Computed values

Ru (P63/mmc), Mg-C pair (Mg on Ru's site and interstitial C), 96-site supercell, 2.11 Å apart, sharing 4 host neighbours, C beside 5 Ru
functional: r²SCAN
nearest C–Ru separation: 1.95 angstrom